Computed values

| Crystal | Symmetry | Functional | Remark | CaO–CaTe mixing energy (Fm-3m endmembers as reference) [meV/atom] |
|---|---|---|---|---|
| Ca<sub>2</sub>TeO | P4/mmm, No. 123 | RPA@r2SCAN | doubtful: the cell and its end members may not have kept one structure | 725.9 |